Computed values

Compound & Symmetry & Case & Theory & Result \\
\hline
Mg2Mo3O8 & P6_3mc & vacancy on the molybdenum sublattice & r2SCAN with HSE06 band edges & trap level Et − Ev (−2/−1) 2.15 eV; trap depth Ec − Et (−2/−1) 0.84 eV \\
CaZr(SO4)3 & R3c & hydrogen at an interstitial site, under the most favorable growth conditions for the defect & r2SCAN with HSE06 band edges & formation energy at the VBM for charge state +1 -2.19 eV; formation energy at the VBM for charge state -1 5.98 eV \\